Computed values

cubic Pt-Ti compound PtTi (space group P2_13, cubic), on the lattice of PtAl; r2SCAN; bulk modulus K: 292 GPa
cubic PbCa3O4 (lead calcium oxide) (space group Pm-3m, cubic); WC; bulk modulus K: 111 GPa